Relaxed structures from a DFT study of a Ga vacancy near the interface of pseudomorphic Al0.5Ga0.5N on GaN(0001)

They can include metastable forms and reference structures, such as a clean host or a free molecule. Learned potentials proposed many of the starting structures, and made any amorphous part.

A periodic cell (Al40Ga119N160, charge +3), relaxed in r2SCAN:
319
Lattice="12.7344 0 0 0 11.0283 0 0 0 25.6158" pbc="T T T"
N 3.208 1.799 0.576
N 4.771 10.091 0.634
N 0.011 1.823 0.731
N 6.372 1.822 0.686
N 9.558 1.823 0.674
N 1.602 4.565 0.671
N 4.779 4.575 0.722
N 7.964 4.58 0.673
N 11.153 4.58 0.722
N 0.007 7.33 0.682
N 3.187 7.324 0.734
N 6.366 7.33 0.687
N 9.559 7.34 0.727
N 1.593 10.088 0.735
N 7.967 10.095 0.733
N 11.147 10.093 0.683
Ga 1.608 0.903 1.349
Ga 4.772 0.888 1.32
Ga 3.187 3.64 1.333
Ga 7.991 0.894 1.374
Ga 11.143 0.895 1.363
Ga 0.006 3.666 1.372
Ga 6.381 3.684 1.373
Ga 9.555 3.661 1.354
Ga 1.586 6.405 1.364
Ga 4.785 6.421 1.377
Ga 7.964 6.419 1.359
Ga 11.151 6.42 1.368
Ga 3.187 9.168 1.367
Ga 6.37 9.168 1.35
Ga 9.566 9.175 1.373
Ga 12.723 9.162 1.366
N 1.607 0.911 3.286
N 4.779 0.906 3.261
N 7.963 0.912 3.302
N 11.147 0.907 3.303
N 0.007 3.666 3.307
N 3.188 3.652 3.276
N 6.374 3.663 3.3
N 9.554 3.665 3.298
N 1.595 6.415 3.303
N 4.78 6.418 3.31
N 7.961 6.421 3.301
N 11.149 6.423 3.308
N 0.003 9.176 3.304
N 3.192 9.178 3.3
N 6.365 9.179 3.291
N 9.556 9.181 3.311
Ga 0.008 1.826 3.945
Ga 3.193 1.823 3.946
Ga 6.368 1.825 3.944
Ga 1.6 4.579 3.95
Ga 4.775 4.579 3.946
Ga 1.596 10.099 3.944
Ga 4.78 10.1 3.946
Ga 7.961 10.096 3.948
Ga 9.559 1.831 3.954
Ga 7.967 4.586 3.953
Ga 11.147 4.585 3.951
Ga 0.005 7.339 3.957
Ga 3.186 7.339 3.951
Ga 6.372 7.342 3.952
Ga 9.555 7.341 3.951
Ga 11.148 10.099 3.958
N 0.007 1.831 5.893
N 3.19 1.831 5.89
N 6.367 1.831 5.889
N 9.554 1.833 5.898
N 1.599 4.587 5.895
N 4.777 4.587 5.891
N 7.96 4.589 5.897
N 11.147 4.589 5.897
N 0.005 7.346 5.901
N 3.186 7.348 5.897
N 6.369 7.349 5.896
N 9.554 7.346 5.897
N 1.596 10.106 5.891
N 4.778 10.108 5.891
N 7.96 10.105 5.893
N 11.147 10.104 5.901
Ga 1.597 0.914 6.538
Ga 4.778 0.914 6.54
Ga 7.96 0.914 6.536
Ga 11.148 0.915 6.538
Ga 0.005 3.67 6.538
Ga 3.188 3.668 6.54
Ga 6.368 3.67 6.538
Ga 9.554 3.672 6.537
Ga 1.596 6.426 6.539
Ga 4.778 6.427 6.537
Ga 7.962 6.429 6.536
Ga 11.145 6.428 6.539
Ga 0.006 9.186 6.539
Ga 3.186 9.187 6.538
Ga 6.368 9.187 6.537
Ga 9.553 9.185 6.537
N 1.596 0.921 8.493
N 4.776 0.921 8.491
N 7.958 0.922 8.489
N 11.147 0.922 8.49
N 0.004 3.676 8.494
N 3.186 3.675 8.492
N 6.366 3.676 8.492
N 9.552 3.678 8.487
N 1.594 6.432 8.491
N 4.776 6.432 8.49
N 7.96 6.436 8.486
N 11.144 6.435 8.491
N 0.005 9.193 8.491
N 3.185 9.194 8.493
N 6.366 9.193 8.488
N 9.551 9.192 8.489
Ga 0.003 1.838 9.129
Ga 3.186 1.84 9.13
Ga 6.366 1.839 9.128
Ga 9.553 1.841 9.119
Ga 1.597 4.596 9.127
Ga 4.774 4.596 9.129
Ga 7.962 4.599 9.119
Ga 11.143 4.596 9.122
Ga 0.003 7.355 9.121
Ga 3.184 7.354 9.123
Ga 6.369 7.355 9.119
Ga 9.55 7.354 9.123
Ga 1.593 10.113 9.13
Ga 4.778 10.114 9.127
Ga 7.959 10.11 9.121
Ga 11.145 10.111 9.12
N 0.003 1.842 11.094
N 3.186 1.847 11.093
N 6.362 1.843 11.091
N 9.553 1.847 11.075
N 1.599 4.603 11.089
N 4.769 4.602 11.094
N 7.962 4.606 11.075
N 11.141 4.601 11.081
N 0.003 7.361 11.078
N 3.182 7.361 11.083
N 6.369 7.363 11.076
N 9.548 7.359 11.082
N 1.59 10.121 11.095
N 4.777 10.123 11.087
N 7.957 10.115 11.08
N 11.143 10.117 11.077
Ga 1.597 0.93 11.724
Ga 4.771 0.929 11.73
Ga 7.963 0.925 11.7
Ga 11.138 0.924 11.71
Ga 3.182 3.68 11.73
Ga 6.372 3.688 11.699
Ga 9.548 3.684 11.71
Ga 12.733 3.686 11.702
Ga 1.591 6.444 11.712
Ga 4.778 6.448 11.703
Ga 7.956 6.442 11.713
Ga 11.142 6.443 11.701
Ga 3.185 9.199 11.704
Ga 6.367 9.198 11.712
Ga 9.55 9.199 11.703
Ga 12.729 9.197 11.712
N 4.738 0.921 13.723
N 7.993 0.948 13.658
N 11.108 0.913 13.683
N 1.631 0.954 13.707
N 0.027 3.71 13.662
N 3.154 3.666 13.726
N 6.403 3.713 13.659
N 9.518 3.672 13.682
N 1.561 6.434 13.688
N 7.925 6.434 13.686
N 4.807 6.475 13.666
N 11.17 6.466 13.661
N 3.214 9.221 13.666
N 6.336 9.189 13.685
N 9.577 9.223 13.663
N 12.699 9.186 13.688
Al 1.58 4.618 14.245
Al 3.186 1.853 14.305
Ga 6.384 1.861 14.252
Al 9.549 1.855 14.252
Ga 12.72 1.857 14.257
Ga 4.792 4.623 14.253
Al 7.964 4.616 14.254
Ga 11.136 4.612 14.263
Ga 3.184 7.369 14.272
Al 6.372 7.376 14.261
Ga 9.549 7.369 14.267
Al 12.728 7.366 14.252
Ga 1.59 10.108 14.264
Al 4.777 10.114 14.253
Ga 7.957 10.124 14.272
Al 11.136 10.123 14.254
N 9.516 1.841 16.154
N 0.009 1.875 16.23
N 6.42 1.886 16.219
N 1.54 4.612 16.153
N 7.929 4.603 16.156
N 11.166 4.63 16.232
N 4.822 4.655 16.226
N 12.691 7.348 16.158
N 6.338 7.369 16.172
N 9.576 7.389 16.235
N 1.614 10.121 16.242
N 4.744 10.094 16.161
N 7.977 10.145 16.245
N 11.1 10.107 16.16
N 3.153 1.841 16.316
N 3.211 7.395 16.251
Al 1.522 0.897 16.743
Ga 4.867 0.893 16.747
Ga 3.179 3.794 16.723
Al 7.974 0.943 16.794
Ga 11.113 0.929 16.787
Al 6.386 3.706 16.787
Ga 9.538 3.692 16.79
Al 12.722 3.699 16.78
Al 11.134 6.449 16.784
Ga 1.572 6.467 16.787
Al 4.79 6.477 16.79
Ga 7.952 6.452 16.796
Al 3.192 9.213 16.808
Ga 6.36 9.209 16.821
Al 9.544 9.209 16.79
Ga 12.704 9.191 16.785
N 1.602 0.939 18.681
N 4.769 0.941 18.746
N 7.995 0.961 18.683
Al 3.194 1.87 18.655
N 0.035 3.711 18.688
N 3.158 3.709 18.744
N 6.404 3.732 18.677
N 4.812 6.49 18.695
N 11.168 6.466 18.687
N 9.571 9.231 18.693
N 3.23 9.254 18.737
N 11.108 0.917 18.758
N 9.513 3.68 18.76
N 1.559 6.436 18.763
N 7.914 6.455 18.766
N 6.293 9.236 18.823
N 12.691 9.182 18.76
Al 9.538 1.858 19.317
Ga 12.723 1.863 19.293
Al 1.58 4.611 19.292
Ga 4.811 4.633 19.287
Al 7.954 4.627 19.322
Ga 11.138 4.615 19.315
Ga 3.192 7.374 19.308
Al 6.36 7.398 19.329
Ga 9.552 7.379 19.32
Al 12.715 7.356 19.305
Ga 1.578 10.111 19.3
Al 11.123 10.122 19.311
Ga 7.963 10.153 19.326
Ga 6.395 1.889 19.395
Al 4.747 10.209 19.369
N 9.543 1.833 21.215
N 1.562 4.566 21.201
N 7.937 4.638 21.22
N 12.685 7.311 21.207
N 6.326 7.405 21.231
N 11.1 10.095 21.215
N 0.043 1.856 21.268
N 6.521 1.948 21.267
N 11.185 4.609 21.285
N 4.841 4.665 21.268
N 3.216 7.373 21.287
N 9.59 7.392 21.29
N 1.583 10.079 21.282
N 7.989 10.155 21.301
N 4.664 10.261 21.418
Al 7.947 0.967 21.826
Al 6.411 3.668 21.826
Ga 9.534 3.684 21.843
Ga 11.087 0.91 21.853
Al 12.729 3.672 21.862
Ga 3.212 4.028 21.927
Al 11.127 6.422 21.858
Ga 1.553 6.457 21.857
Al 4.814 6.496 21.865
Ga 7.963 6.463 21.855
Al 3.094 9.135 21.908
Ga 12.652 9.128 21.862
Ga 6.411 9.227 21.915
Al 9.546 9.203 21.862
Al 1.286 0.715 21.96
N 4.292 0.444 22.086
N 4.43 0.526 23.355
N 1.58 0.899 23.747
N 8.032 0.919 23.745
N 0.035 3.673 23.749
N 6.423 3.723 23.743
N 11.123 0.878 23.809
N 3.164 3.621 23.769
N 9.522 3.645 23.812
N 1.547 6.369 23.806
N 4.815 6.432 23.757
N 7.94 6.42 23.815
N 11.177 6.44 23.751
N 3.168 9.118 23.774
N 6.364 9.13 23.841
N 12.689 9.141 23.815
N 9.589 9.209 23.756
Al 3.111 1.811 24.314
Al 9.598 1.832 24.401
Ga 12.702 1.844 24.427
Ga 6.672 1.997 24.448
Al 1.556 4.568 24.415
Ga 4.817 4.593 24.42
Al 8.003 4.628 24.399
Ga 11.145 4.594 24.397
Ga 3.171 7.276 24.423
Al 6.387 7.312 24.421
Al 12.72 7.32 24.413
Ga 9.568 7.357 24.401
Al 4.763 9.908 24.394
Ga 1.572 10.042 24.438
Ga 7.985 10.095 24.42
Al 11.136 10.089 24.414

A periodic cell (Al40Ga119N160, charge +4, net moment 1 μB), relaxed in r2SCAN:
319
Lattice="12.7344 0 0 0 11.0283 0 0 0 25.6158" pbc="T T T"
N 3.21 1.8 0.576
N 4.773 10.093 0.634
N 0.011 1.824 0.729
N 6.375 1.823 0.705
N 9.557 1.823 0.677
N 1.602 4.566 0.672
N 4.779 4.576 0.727
N 7.962 4.579 0.675
N 11.151 4.58 0.723
N 0.006 7.33 0.68
N 3.187 7.327 0.733
N 6.366 7.33 0.688
N 9.558 7.339 0.726
N 1.593 10.089 0.733
N 7.967 10.095 0.738
N 11.146 10.094 0.682
Ga 4.769 0.887 1.331
Ga 3.184 3.642 1.343
Ga 1.607 0.902 1.355
Ga 7.996 0.891 1.391
Ga 11.145 0.894 1.371
Ga 0.006 3.666 1.379
Ga 6.38 3.69 1.391
Ga 9.556 3.661 1.365
Ga 1.586 6.408 1.37
Ga 4.783 6.424 1.386
Ga 7.964 6.42 1.369
Ga 11.152 6.42 1.374
Ga 3.187 9.169 1.373
Ga 6.37 9.167 1.36
Ga 9.569 9.173 1.381
Ga 12.723 9.163 1.37
N 1.607 0.911 3.288
N 4.779 0.907 3.266
N 7.964 0.912 3.311
N 11.147 0.907 3.305
N 0.007 3.666 3.309
N 3.187 3.652 3.28
N 6.373 3.664 3.309
N 9.553 3.665 3.302
N 1.595 6.416 3.304
N 4.78 6.419 3.314
N 7.96 6.421 3.305
N 11.149 6.423 3.31
N 0.003 9.177 3.305
N 3.192 9.18 3.301
N 6.365 9.179 3.295
N 9.557 9.181 3.313
Ga 1.596 10.099 3.949
Ga 0.009 1.827 3.951
Ga 3.192 1.824 3.953
Ga 6.367 1.825 3.954
Ga 9.56 1.832 3.963
Ga 1.599 4.58 3.956
Ga 4.773 4.58 3.956
Ga 7.968 4.587 3.963
Ga 11.147 4.586 3.957
Ga 0.005 7.34 3.962
Ga 3.185 7.34 3.958
Ga 6.371 7.342 3.96
Ga 9.556 7.341 3.958
Ga 4.78 10.1 3.953
Ga 7.961 10.095 3.957
Ga 11.148 10.099 3.964
N 0.007 1.831 5.896
N 3.189 1.831 5.894
N 6.366 1.832 5.895
N 9.554 1.833 5.903
N 1.599 4.587 5.898
N 4.776 4.587 5.897
N 7.96 4.589 5.903
N 11.147 4.589 5.901
N 0.005 7.347 5.903
N 3.186 7.349 5.9
N 6.369 7.349 5.901
N 9.553 7.346 5.9
N 1.596 10.106 5.894
N 4.777 10.108 5.895
N 7.96 10.104 5.899
N 11.147 10.105 5.904
Ga 1.596 0.914 6.543
Ga 4.778 0.915 6.546
Ga 7.96 0.914 6.542
Ga 11.149 0.915 6.543
Ga 0.005 3.67 6.543
Ga 3.187 3.669 6.545
Ga 6.368 3.67 6.544
Ga 9.555 3.672 6.543
Ga 1.595 6.427 6.543
Ga 4.777 6.428 6.542
Ga 7.961 6.43 6.542
Ga 11.145 6.428 6.543
Ga 0.005 9.186 6.542
Ga 3.185 9.188 6.542
Ga 6.368 9.187 6.542
Ga 9.553 9.185 6.542
N 1.596 0.921 8.497
N 4.775 0.922 8.496
N 7.957 0.922 8.494
N 11.147 0.922 8.493
N 0.004 3.676 8.497
N 3.185 3.674 8.497
N 6.366 3.676 8.498
N 9.552 3.678 8.491
N 1.594 6.432 8.494
N 4.775 6.432 8.495
N 7.959 6.436 8.491
N 11.144 6.435 8.494
N 0.004 9.193 8.493
N 3.185 9.194 8.497
N 6.365 9.194 8.492
N 9.551 9.192 8.493
Ga 0.003 1.838 9.131
Ga 3.185 1.84 9.133
Ga 6.366 1.838 9.131
Ga 9.553 1.841 9.121
Ga 1.596 4.596 9.129
Ga 4.773 4.596 9.131
Ga 7.961 4.599 9.121
Ga 11.143 4.597 9.123
Ga 0.002 7.355 9.122
Ga 3.184 7.354 9.124
Ga 6.369 7.355 9.121
Ga 9.55 7.354 9.124
Ga 1.592 10.113 9.132
Ga 4.777 10.114 9.129
Ga 7.959 10.11 9.124
Ga 11.145 10.111 9.121
N 0.003 1.841 11.097
N 3.185 1.847 11.098
N 6.361 1.843 11.097
N 9.553 1.847 11.078
N 1.598 4.602 11.092
N 4.769 4.601 11.098
N 7.961 4.606 11.079
N 11.14 4.601 11.084
N 0.002 7.361 11.08
N 3.181 7.361 11.086
N 6.368 7.363 11.079
N 9.547 7.359 11.084
N 1.589 10.121 11.098
N 4.776 10.124 11.092
N 7.956 10.115 11.084
N 11.143 10.117 11.079
Ga 1.596 0.93 11.723
Ga 4.77 0.929 11.729
Ga 7.963 0.925 11.698
Ga 11.138 0.924 11.708
Ga 3.181 3.68 11.728
Ga 6.372 3.688 11.698
Ga 9.548 3.684 11.708
Ga 12.732 3.686 11.7
Ga 1.59 6.444 11.71
Ga 4.777 6.448 11.701
Ga 7.956 6.443 11.711
Ga 11.142 6.442 11.699
Ga 3.184 9.198 11.703
Ga 6.367 9.198 11.71
Ga 9.55 9.198 11.701
Ga 12.728 9.197 11.71
N 4.737 0.921 13.733
N 7.992 0.947 13.663
N 11.108 0.913 13.684
N 1.631 0.954 13.713
N 0.026 3.709 13.663
N 3.153 3.665 13.732
N 6.403 3.713 13.663
N 9.518 3.672 13.684
N 1.56 6.434 13.689
N 7.925 6.434 13.688
N 4.806 6.475 13.668
N 11.169 6.465 13.661
N 3.213 9.22 13.668
N 6.335 9.189 13.687
N 9.577 9.223 13.665
N 12.698 9.186 13.688
Ga 6.385 1.861 14.245
Al 9.551 1.855 14.245
Al 1.577 4.619 14.24
Ga 4.79 4.624 14.244
Al 7.966 4.618 14.248
Al 12.727 7.366 14.248
Al 4.776 10.111 14.247
Al 11.136 10.123 14.25
Al 3.183 1.854 14.3
Ga 12.718 1.858 14.251
Ga 11.136 4.612 14.257
Ga 3.182 7.368 14.266
Al 6.371 7.375 14.256
Ga 9.549 7.369 14.261
Ga 1.588 10.106 14.258
Ga 7.957 10.121 14.264
N 9.518 1.841 16.154
N 0.006 1.876 16.228
N 6.42 1.887 16.225
N 1.537 4.613 16.151
N 7.931 4.604 16.155
N 11.166 4.629 16.231
N 4.822 4.657 16.224
N 12.689 7.347 16.157
N 6.338 7.367 16.171
N 9.576 7.389 16.235
N 1.612 10.118 16.24
N 4.742 10.09 16.162
N 7.977 10.143 16.245
N 11.1 10.107 16.16
N 3.152 1.841 16.338
N 3.21 7.394 16.25
Al 1.511 0.89 16.735
Ga 4.864 0.887 16.719
Ga 3.176 3.805 16.712
Al 7.98 0.938 16.774
Ga 11.115 0.928 16.778
Al 6.385 3.713 16.766
Ga 9.542 3.693 16.778
Al 12.721 3.699 16.773
Al 11.134 6.449 16.777
Ga 1.57 6.468 16.779
Al 4.787 6.479 16.782
Ga 7.954 6.454 16.785
Al 3.186 9.21 16.799
Ga 6.361 9.205 16.81
Al 9.546 9.206 16.782
Ga 12.702 9.188 16.778
Al 3.185 1.872 18.609
N 1.598 0.937 18.676
N 4.766 0.941 18.748
N 7.995 0.959 18.679
N 0.034 3.709 18.684
N 3.157 3.71 18.739
N 6.403 3.734 18.672
N 4.81 6.488 18.693
N 11.167 6.465 18.684
N 9.57 9.23 18.691
N 3.227 9.253 18.733
N 11.106 0.915 18.756
N 9.513 3.679 18.755
N 1.557 6.435 18.76
N 7.914 6.452 18.763
N 6.293 9.232 18.82
N 12.689 9.181 18.757
Ga 6.387 1.884 19.27
Al 9.545 1.86 19.299
Ga 12.723 1.863 19.284
Al 1.577 4.612 19.284
Ga 4.799 4.635 19.274
Al 7.962 4.63 19.303
Ga 11.141 4.616 19.306
Ga 3.187 7.372 19.3
Al 6.359 7.393 19.32
Ga 9.554 7.375 19.309
Al 12.714 7.356 19.299
Ga 1.574 10.111 19.293
Ga 7.963 10.14 19.313
Al 11.124 10.12 19.304
Al 4.745 10.197 19.351
N 9.526 1.838 21.206
N 6.629 2.009 21.2
N 1.555 4.569 21.196
N 7.937 4.619 21.209
N 12.681 7.313 21.203
N 6.326 7.393 21.226
N 11.094 10.094 21.211
N 0.029 1.856 21.264
N 11.182 4.607 21.281
N 4.83 4.659 21.266
N 3.213 7.374 21.282
N 9.587 7.382 21.284
N 1.584 10.083 21.277
N 7.986 10.143 21.297
N 4.679 10.264 21.406
Al 8.019 0.91 21.86
Ga 11.09 0.907 21.851
Ga 9.548 3.689 21.851
Al 12.726 3.673 21.861
Al 6.4 3.758 21.857
Ga 3.193 4.035 21.932
Al 11.13 6.42 21.857
Ga 1.548 6.461 21.856
Al 4.803 6.502 21.865
Ga 7.965 6.465 21.855
Al 3.087 9.133 21.904
Ga 12.652 9.128 21.86
Ga 6.415 9.203 21.92
Al 9.553 9.188 21.861
Al 1.271 0.714 21.958
N 4.321 0.438 22.068
N 4.452 0.53 23.333
N 1.587 0.902 23.74
N 8.026 0.917 23.749
N 0.034 3.674 23.746
N 6.417 3.716 23.744
N 11.176 6.44 23.748
N 11.121 0.879 23.803
N 3.163 3.626 23.769
N 9.521 3.643 23.811
N 1.547 6.372 23.803
N 4.814 6.43 23.753
N 7.938 6.414 23.809
N 3.172 9.125 23.766
N 6.364 9.126 23.84
N 12.689 9.144 23.811
N 9.587 9.207 23.753
Al 3.106 1.821 24.322
Al 9.605 1.834 24.413
Ga 12.704 1.847 24.43
Al 1.551 4.574 24.421
Ga 4.807 4.597 24.434
Al 8.008 4.63 24.412
Ga 11.148 4.597 24.404
Ga 3.169 7.279 24.426
Al 6.386 7.306 24.427
Al 12.719 7.322 24.416
Ga 9.57 7.354 24.407
Al 4.764 9.903 24.4
Ga 1.572 10.044 24.44
Ga 7.986 10.083 24.435
Al 11.137 10.088 24.417
Ga 6.687 2.005 24.487

A periodic cell (Al40Ga119N160, charge +4, net moment 1 μB), relaxed in r2SCAN:
319
Lattice="12.7344 0 0 0 11.0283 0 0 0 25.6158" pbc="T T T"
N 3.166 1.851 0.633
N 4.752 10.155 0.576
N 6.352 1.859 0.701
N 9.53 1.853 0.673
N 12.714 1.857 0.734
N 1.571 4.612 0.688
N 4.763 4.618 0.735
N 7.94 4.616 0.673
N 11.127 4.611 0.724
N 3.171 7.371 0.73
N 6.346 7.38 0.671
N 9.537 7.37 0.72
N 12.717 7.365 0.68
N 1.571 10.124 0.732
N 7.943 10.126 0.722
N 11.123 10.123 0.679
Ga 4.74 0.934 1.33
Ga 6.337 9.215 1.34
Ga 1.572 0.937 1.372
Ga 7.971 0.926 1.387
Ga 11.121 0.926 1.37
Ga 3.158 3.696 1.36
Ga 6.357 3.727 1.389
Ga 9.534 3.693 1.362
Ga 12.718 3.699 1.381
Ga 1.563 6.448 1.372
Ga 11.133 6.449 1.373
Ga 4.766 6.461 1.383
Ga 7.942 6.457 1.362
Ga 3.172 9.216 1.353
Ga 9.548 9.201 1.377
Ga 12.703 9.193 1.369
N 1.585 0.935 3.301
N 4.763 0.933 3.264
N 7.946 0.935 3.306
N 11.127 0.931 3.305
N 3.171 3.685 3.295
N 6.357 3.689 3.309
N 9.535 3.689 3.3
N 12.724 3.691 3.313
N 1.58 6.448 3.306
N 4.766 6.449 3.31
N 7.942 6.448 3.298
N 11.132 6.448 3.308
N 3.181 9.211 3.287
N 6.345 9.21 3.277
N 9.538 9.205 3.308
N 12.72 9.202 3.304
Ga 1.582 10.122 3.948
Ga 6.351 1.849 3.952
Ga 3.175 1.851 3.953
Ga 9.542 1.855 3.961
Ga 12.723 1.851 3.955
Ga 1.581 4.609 3.959
Ga 4.76 4.609 3.957
Ga 7.952 4.612 3.96
Ga 11.13 4.609 3.956
Ga 3.172 7.37 3.952
Ga 6.356 7.371 3.954
Ga 9.539 7.364 3.956
Ga 12.723 7.365 3.962
Ga 4.764 10.128 3.951
Ga 7.943 10.118 3.952
Ga 11.131 10.122 3.962
N 3.18 1.846 5.894
N 6.357 1.846 5.893
N 9.542 1.847 5.901
N 12.73 1.845 5.898
N 1.588 4.604 5.9
N 4.768 4.605 5.898
N 7.951 4.606 5.9
N 11.135 4.604 5.898
N 3.178 7.366 5.896
N 6.36 7.366 5.896
N 9.542 7.361 5.898
N 12.729 7.361 5.902
N 1.588 10.118 5.893
N 4.769 10.122 5.892
N 7.948 10.118 5.894
N 11.136 10.118 5.902
Ga 1.587 0.926 6.541
Ga 4.769 0.928 6.545
Ga 7.95 0.927 6.542
Ga 11.137 0.928 6.54
Ga 3.178 3.683 6.542
Ga 6.359 3.684 6.541
Ga 9.544 3.686 6.541
Ga 12.728 3.685 6.539
Ga 1.588 6.443 6.541
Ga 4.768 6.445 6.541
Ga 7.951 6.445 6.541
Ga 11.136 6.441 6.541
Ga 3.178 9.201 6.542
Ga 6.359 9.201 6.543
Ga 9.542 9.199 6.541
Ga 12.73 9.199 6.541
N 1.592 0.922 8.495
N 4.773 0.921 8.495
N 7.954 0.923 8.495
N 11.142 0.924 8.489
N 3.182 3.678 8.492
N 6.364 3.678 8.493
N 9.549 3.681 8.49
N 12.733 3.681 8.491
N 1.593 6.439 8.492
N 4.772 6.44 8.496
N 7.954 6.439 8.491
N 11.141 6.438 8.492
N 0.001 9.196 8.492
N 3.184 9.196 8.496
N 6.362 9.197 8.494
N 9.546 9.196 8.493
Ga 3.185 1.841 9.128
Ga 6.362 1.841 9.13
Ga 9.551 1.843 9.119
Ga 12.733 1.842 9.122
Ga 1.591 4.599 9.121
Ga 4.772 4.599 9.122
Ga 7.958 4.6 9.119
Ga 11.141 4.598 9.123
Ga 0 7.357 9.12
Ga 3.181 7.358 9.131
Ga 6.365 7.359 9.127
Ga 9.549 7.355 9.121
Ga 1.592 10.112 9.13
Ga 4.774 10.114 9.132
Ga 7.954 10.112 9.128
Ga 11.143 10.115 9.119
N 0.003 1.837 11.083
N 3.193 1.836 11.091
N 6.363 1.835 11.096
N 9.558 1.839 11.076
N 1.597 4.595 11.079
N 4.775 4.594 11.084
N 7.963 4.596 11.077
N 11.145 4.593 11.083
N 9.553 7.35 11.081
N 0.006 7.352 11.078
N 3.183 7.356 11.098
N 6.37 7.358 11.09
N 1.598 10.105 11.097
N 4.779 10.11 11.097
N 7.955 10.105 11.094
N 11.15 10.111 11.077
Ga 1.594 0.92 11.701
Ga 4.776 0.913 11.728
Ga 7.968 0.922 11.695
Ga 11.147 0.918 11.708
Ga 0.005 3.676 11.702
Ga 3.184 3.676 11.71
Ga 6.371 3.681 11.697
Ga 9.554 3.675 11.706
Ga 1.59 6.429 11.71
Ga 4.778 6.431 11.701
Ga 7.963 6.431 11.705
Ga 11.148 6.432 11.698
Ga 0.001 9.186 11.708
Ga 3.191 9.193 11.723
Ga 6.364 9.19 11.726
Ga 9.56 9.188 11.693
N 1.629 0.934 13.666
N 4.754 0.889 13.732
N 8.005 0.937 13.659
N 11.124 0.897 13.685
N 0.041 3.688 13.667
N 3.159 3.654 13.688
N 6.405 3.696 13.663
N 9.53 3.655 13.682
N 1.566 6.405 13.689
N 4.811 6.44 13.667
N 7.939 6.411 13.681
N 11.182 6.446 13.661
N 3.229 9.208 13.713
N 6.336 9.172 13.729
N 9.595 9.202 13.656
N 12.712 9.165 13.686
Al 3.18 1.841 14.246
Ga 6.393 1.845 14.242
Al 9.57 1.839 14.244
Al 7.974 4.592 14.243
Al 0.007 7.345 14.25
Al 6.377 7.331 14.239
Ga 7.986 10.111 14.238
Al 11.154 10.106 14.244
Ga 0.009 1.836 14.265
Al 1.6 4.586 14.256
Ga 4.779 4.585 14.263
Ga 11.153 4.591 14.258
Ga 3.187 7.33 14.254
Ga 9.563 7.346 14.253
Ga 1.585 10.113 14.257
Al 4.784 10.104 14.299
N 0.048 1.846 16.246
N 3.147 1.823 16.16
N 9.541 1.816 16.151
N 6.431 1.867 16.223
N 1.573 4.558 16.173
N 4.807 4.595 16.247
N 7.946 4.57 16.152
N 11.187 4.604 16.232
N 3.213 7.338 16.234
N 6.347 7.296 16.151
N 12.712 7.322 16.16
N 9.593 7.362 16.229
N 1.611 10.128 16.239
N 8.025 10.125 16.217
N 11.124 10.086 16.152
N 4.756 10.084 16.337
Ga 4.788 1.016 16.717
Al 3.115 9.137 16.735
Ga 6.469 9.122 16.709
Al 1.604 0.918 16.799
Al 7.995 0.921 16.761
Ga 11.152 0.908 16.776
Al 0.01 3.668 16.785
Ga 3.18 3.664 16.809
Al 6.393 3.691 16.772
Ga 9.563 3.665 16.776
Ga 1.578 6.402 16.786
Al 4.783 6.414 16.778
Ga 7.982 6.408 16.776
Al 11.156 6.422 16.776
Al 9.586 9.181 16.768
Ga 12.72 9.171 16.777
Al 4.801 10.096 18.608
N 1.669 0.929 18.731
N 4.786 0.905 18.746
N 8.021 0.929 18.667
N 0.048 3.685 18.692
N 6.416 3.698 18.679
N 4.815 6.44 18.692
N 11.185 6.442 18.683
N 3.201 9.183 18.678
N 6.375 9.151 18.735
N 9.601 9.202 18.677
N 11.133 0.893 18.753
N 3.175 3.598 18.823
N 9.532 3.652 18.753
N 1.571 6.386 18.767
N 7.937 6.411 18.753
N 12.711 9.155 18.756
Ga 0.017 1.84 19.302
Ga 6.412 1.84 19.266
Al 9.574 1.836 19.297
Al 1.6 4.56 19.32
Ga 4.798 4.582 19.312
Al 7.975 4.59 19.297
Ga 11.16 4.591 19.308
Al 0.001 7.329 19.304
Ga 3.192 7.328 19.29
Al 6.373 7.333 19.284
Ga 9.573 7.349 19.296
Ga 1.587 10.099 19.293
Ga 7.996 10.114 19.267
Al 11.151 10.103 19.295
Al 3.241 1.771 19.351
N 9.545 1.822 21.203
N 6.636 1.998 21.196
N 1.577 4.524 21.225
N 7.942 4.59 21.204
N 6.323 7.334 21.197
N 12.7 7.313 21.21
N 11.108 10.098 21.199
N 0.044 1.856 21.277
N 4.807 4.622 21.296
N 11.183 4.608 21.283
N 3.203 7.354 21.271
N 9.589 7.378 21.276
N 1.575 10.118 21.276
N 8.019 10.136 21.258
N 3.273 1.685 21.405
Ga 9.56 3.673 21.85
Ga 7.998 6.409 21.849
Al 9.603 9.187 21.849
Al 1.494 0.87 21.904
Al 8.031 0.916 21.852
Ga 11.143 0.915 21.85
Ga 3.2 3.715 21.919
Al 12.73 3.669 21.866
Al 6.385 3.752 21.857
Ga 1.541 6.367 21.858
Al 4.769 6.444 21.867
Al 11.143 6.421 21.855
Ga 6.67 9.025 21.927
Ga 12.653 9.152 21.857
Al 2.84 9.006 21.961
N 4.135 0.775 22.067
N 4.28 0.842 23.334
N 8.003 0.946 23.738
N 6.395 3.747 23.746
N 11.16 6.467 23.747
N 3.165 9.19 23.74
N 9.565 9.23 23.739
N 1.537 0.94 23.766
N 11.091 0.902 23.804
N 0.017 3.708 23.757
N 3.121 3.715 23.839
N 9.499 3.671 23.81
N 1.533 6.427 23.808
N 4.796 6.468 23.751
N 7.91 6.453 23.799
N 6.31 9.202 23.767
N 12.672 9.173 23.808
Al 4.719 10.052 24.322
Al 2.999 1.936 24.399
Al 9.586 1.863 24.409
Ga 12.674 1.87 24.424
Al 1.54 4.628 24.427
Ga 4.761 4.627 24.433
Ga 11.134 4.62 24.405
Al 7.982 4.657 24.41
Ga 3.163 7.316 24.431
Al 6.343 7.341 24.419
Ga 9.556 7.376 24.404
Al 12.703 7.358 24.414
Ga 1.525 10.127 24.44
Ga 7.979 10.134 24.428
Al 11.119 10.119 24.414
Ga 6.66 2.038 24.482
